Calculated properties

formula  case  method  remark  centre energy of the second-lowest majority-spin Nb d band in the conduction band relative to Ev [eV]  E − EV at the bottom of the second-lowest majority-spin Nb d conduction-band level [eV]  upper edge of the second-lowest majority-spin niobium d level in the conduction band above the valence-band maximum [eV]  niobium (Nb) d level filling, second-lowest majority-spin level in the conduction band [%]  Nb character of the second-lowest majority-spin Nb d resonance in the conduction band [%]
β polymorph of Ga₂O₃ (C2/m) with 6.3×10²⁰ niobium atoms per cm³ in place of 1.67% of its gallium atoms  periodic array of neutral dopants, site beside 6 O, at the undoped r2SCAN lattice, site symmetry m, no spin-orbit coupling  TASK on r²SCAN geometries  not checked against measurements; dopant states pin the Fermi level, so the carrier count is an estimate  5.02  5.01  5.02  0.0  76